Calculated properties

Formula & Space group & Method & Remark & E_form [eV per atom] \\
\hline
In2Ga3AlAs6 & C2 & DFT (LDA) & - & -0.31 \\
WGe2 & I4/mmm & DFT-PBE & doubtful: it includes the strain energy of another functional's geometry & 0.09 \\
1T-TiSSe & - & DFT (LDA) & - & -1.32 \\
In2Ga3As5 & R3m & MACE-MPA-0 (machine-learned potential) & - & -0.28 \\